{"compound": "Si–O bond-breaking reaction of water with SiF3-OSi(OH)3 (a cluster mimicking SiO2) promoted by H2PO4⁻(aq)", "system": "associative pathway, 3 additional explicit waters, etchant concentration 1 mol/L", "method": "r2SCAN-D4/SMD//B3LYP-D4", "remark": "this method missed its lab check; a lower path may exist", "Gibbs energy barrier at 25 °C (largest rise from the reactants or any minimum reached first) [kJ/mol]": 49.7, "log10 of the Eyring rate per bond in s⁻¹ (25 °C, 1 mol/L of etchant)": 4.1}
{"compound": "C-type scandium sesquioxide", "system": "substitutional Cr impurity at the Sc site, site 8a, first coordination shell 6 × O, average site–O distance 2.12 Å", "method": "HSE06", "remark": "this method missed its lab check", "highest stable charge [e]": 2, "lowest stable charge [e]": -1}